First-principles data

Q: What does r2SCAN with a full core hole give for an O atom (neighbours Ga at 1.85 Å (which has 4 O), Zn at 1.93 Å (4 O), In at 2.11 Å (5 O), Zn at 2.41 Å (5 O)) in low-density non-crystalline InGaZnO4 (mass density 5.53 g/cm³) (defect-free, quenched sample 2, 1 eV broadening, energy scale calibrated to ZnO's measured peak) (remark: not checked against measurements; a learned potential made the glass)?
A: The peak cross-section of the O K-edge absorption (1st of 3 peaks) is 0.77 Mb, the peak cross-section of the O K-edge absorption (2nd of 3 peaks) is 0.92 Mb and the peak cross-section of the O K-edge absorption (3rd of 3 peaks) is 0.89 Mb.